Computed values

## gaseous Ti(OMe)4(SMe2), name: (dimethyl sulfide)tetramethoxotitanium
ωB97M-V//ωB97X-D3(BJ) results
Ti 3d weight in the excess-electron MO of the relaxed anion: 85 %
O 2p weight in the excess-electron MO of the relaxed anion: 6 %
proportion of the added electron's orbital lying outside the occupied shells of the free atoms at the optimized anion geometry: 6 %
root-mean-square radius of the excess electron's orbital at the optimized anion geometry: 1.2 Å